When F incorporated on the Te sublattice (FTe) in S2 Te1 Zn3 [Cc] (under the most favorable growth conditions for the defect) is calculated with r2SCAN with HSE06 band edges, the defect formation energy E^f for a mid-gap Fermi level is 1.07 eV.
When the C interstitial (C_{i}) in alpha-germanium telluride [R3m] (under the most favorable growth conditions for the defect) is calculated with r2SCAN+rVV10 with HSE06 band edges, the defect formation energy E^f for a mid-gap Fermi level is 2.99 eV.
When F on S's site in Sb2AsS2 [C2/m] (site 4i at 0.4 0 0.07, in the growth that favours it most) is calculated with r2SCAN+rVV10 with HSE06 band edges (remark: further charges may be stable), the defect formation energy E^f for a mid-gap Fermi level is 0.46 eV.
We ran r2SCAN with HSE06 band edges on O on N's site in Y2(CN2)3 [C2/m] (site 4i at 0.01 0 0.24, in equilibrium with the phases into which the crystal would decompose) and found that its defect formation energy E^f for a mid-gap Fermi level is 2.06 eV.
We ran r2SCAN+rVV10 with HSE06 band edges on As vacancy in As2Se3 [Pnma] (site 4c at 0.05 0.25 0.17, in the growth that favours it most) (remark: The perfect crystal gains by a distortion that a defect or a carrier set off in another calculation, so it is probably unstable at 0 K, and these numbers are for the undistorted form) and found that its defect formation energy E^f for a mid-gap Fermi level is 0.64 eV.
When the H interstitial (H_{i}) in ordered Hg0.5Cd0.5S [Pna2_1] (under the most favorable growth conditions for the defect) is calculated with r2SCAN+rVV10 with HSE06 band edges, the defect formation energy E^f for a mid-gap Fermi level is 0.70 eV.
When Br incorporated on the S sublattice (BrS) in hexaindium heptasulfide (In6S7) [P2_1/m] (crystallographic site 2e at (0.56, 0.25, 0.59), synthesis conditions most favoring the defect) is calculated with r2SCAN with HSE06 band edges, the defect formation energy E^f for a mid-gap Fermi level is 0.29 eV.
We ran r2SCAN with HSE06 band edges on Al on Ge's site in NbRhGe [F-43m] (in the growth that favours it most) and found that its defect formation energy E^f for a mid-gap Fermi level is 1.28 eV.
We ran r2SCAN with HSE06 band edges on Mg incorporated on the Al sublattice (MgAl) in Ag1 Al3 As2 Se2 [P-4m2] (Wyckoff position 2f (0.5, 0.5, 0.26), growth conditions most favorable for the defect) and found that its defect formation energy E^f for a mid-gap Fermi level is 0.75 eV.
When antisite Hg on the Mg sublattice (HgMg) in Hg1 Mg1 P4 Si2 [I-4] (under the most favorable growth conditions for the defect) is calculated with r2SCAN with HSE06 band edges, the defect formation energy E^f for a mid-gap Fermi level is 0.05 eV.
When V on Mg's site in YMgAlSe4 [Imma] (in the growth that favours it most) is calculated with r2SCAN+rVV10 with HSE06 band edges (remark: further charges may be stable), the defect formation energy E^f for a mid-gap Fermi level is -0.10 eV.
We ran r2SCAN with HSE06 band edges on a Zn interstitial (Zn_{i}) in Mg1 Se3 Zn2 [Cc] (under the most favorable growth conditions for the defect) (remark: further charges may be stable) and found that its defect formation energy E^f for a mid-gap Fermi level is 1.44 eV.
When antisite Mg on the Zn sublattice (MgZn) in ordered Mg0.75Zn0.25O [Pmmm] (under the most favorable growth conditions for the defect) is calculated with r2SCAN with HSE06 band edges (remark: Its formation energy is below zero at every Fermi level, so either the crystal takes up this defect in bulk, or a competing phase that would limit it isn't listed), the defect formation energy E^f for a mid-gap Fermi level is -0.29 eV.
When Ti vacancy in Ruddlesden-Popper Sr2TiO4 [I4/mmm] (in the growth that favours it most) is calculated with r2SCAN with HSE06 band edges, the defect formation energy E^f for a mid-gap Fermi level is 3.51 eV.
When F incorporated on the Se sublattice (FSe) in As1 La1 Se1 Sr1 [R3m] (under the most favorable growth conditions for the defect) is calculated with r2SCAN+rVV10 with HSE06 band edges, the defect formation energy E^f for a mid-gap Fermi level is 0.15 eV.
When the N vacancy (VN) in B2 Ca3 N4 [Pnnm] (Wyckoff position 8h (0.23, 0.41, 0.16), at the chemical potential limit most favourable to the defect) is calculated with r2SCAN with HSE06 band edges (remark: further charges may be stable), the defect formation energy E^f for a mid-gap Fermi level is 0.12 eV.
When N incorporated on the Se sublattice (NSe) in Ag1 Al2 Cu1 Se4 [I-42m] (under the most favorable growth conditions for the defect) is calculated with r2SCAN with HSE06 band edges (remark: further charges may be stable), the defect formation energy E^f for a mid-gap Fermi level is 1.89 eV.
We ran r2SCAN+rVV10 with HSE06 band edges on As incorporated on the Ge sublattice (AsGe) in ordered GeSe0.5S0.5 [P2_1/m] (crystallographic site 2e at (0.11, 0.25, 0.37), synthesis conditions most favoring the defect) (remark: further charges may be stable) and found that its defect formation energy E^f for a mid-gap Fermi level is 1.07 eV.
We ran r2SCAN with HSE06 band edges on a substitutional H dopant (HSi) in silicon (Si) (under the most favorable growth conditions for the defect) and found that its defect formation energy E^f for a mid-gap Fermi level is 3.89 eV.
We ran r2SCAN+rVV10 with HSE06 band edges on Ge incorporated on the P sublattice (GeP) in ordered InAs0.25P0.75 [P-43m] (under the most favorable growth conditions for the defect) and found that its defect formation energy E^f for a mid-gap Fermi level is 0.73 eV.
When O vacancy in Sr2MgUO6 [P21/c] (site 4e at 0.18 0.21 0.46, in the growth that favours it most) is calculated with r2SCAN with HSE06 band edges (remark: further charges may be stable), the defect formation energy E^f for a mid-gap Fermi level is 1.10 eV.
When La incorporated on the Bi sublattice (LaBi) in bismuth selenite (Bi2(SeO3)3) [P2_1/c] (crystallographic site 4e at (0.15, 0.14, 0.34), synthesis conditions most favoring the defect) is calculated with r2SCAN with HSE06 band edges (remark: further charges may be stable), the defect formation energy E^f for a mid-gap Fermi level is 0.11 eV.
We ran r2SCAN+rVV10 with HSE06 band edges on F incorporated on the Te sublattice (FTe) in Ag1 Al1 Hg2 Te4 [I-42m] (under the most favorable growth conditions for the defect) and found that its defect formation energy E^f for a mid-gap Fermi level is 1.60 eV.
When Ce incorporated on the Al sublattice (CeAl) in aluminum nitride (AlN) (under the most favorable growth conditions for the defect) is calculated with r2SCAN with HSE06 band edges, the defect formation energy E^f for a mid-gap Fermi level is 3.03 eV.